compound	symmetry	functional	superconducting temperature by anisotropic Eliashberg theory in r2SCAN [K]	experiment
Ac4Bi3Po	Pm-3m	anisotropic Eliashberg theory in r2SCAN	0.0	-
Li2PtH3	Immm	anisotropic Eliashberg theory in r2SCAN	0.3	-
rock-salt NbC	Fm$\bar{3}$m, #225	anisotropic Eliashberg theory in r2SCAN	16.8	superconducting temperature 12 K (cubic, high density pressed powder, heated to 2600 C)
AlHgZr$_3$	Cmmm, #65	anisotropic Eliashberg theory in r2SCAN	1.1	-